Simulation summary

monoclinic GeO (space group P2_1/c, no. 14) was studied in r2SCAN+rVV10, where its D_calc equals 4.82 g/cm³, its ΔE vs. competing phases equals 155 meV per atom and its E_coh per atom equals 4.73 eV atom⁻¹.
Within r2SCAN+U, rhombohedral CuMoO2 (space group R-3m, no. 166) is found to have a shear modulus G of 29 GPa and a Young's modulus E of 82 GPa.
Within the RPA on formation and cohesion (on r2SCAN's orbitals), rhombohedral Al2C2Mg2S (space group R-3m, no. 166) is found to have a formation energy E_f at the RPA level of -0.65 eV atom⁻¹ and an E_coh (RPA) of 4.38 eV atom⁻¹.
Within r2SCAN+U+rVV10, 2H-CuInO2 is found to have an E_form of -1.4 eV atom⁻¹.